DFT results

1. Q³ α-cristobalite SiO2(101) surface (4.9 SiOH nm⁻²), band of the skeletal bend at CH bonded to two C and Hf (the lower in wavenumber of 2 such; 4 modes per cell) at the reacting site before the step O-Hf(C5H5)2Cl* + H2O → O-Hf(C5H5)2(OH)* + HCl (earlier: HfCp2Cl2 binds at O-H and loses Cl as HCl), cell area 1.6 nm²: PBEsol (remark: such values missed their lab check in r2SCAN+rVV10) intensity-weighted mean harmonic frequency 610 cm^-1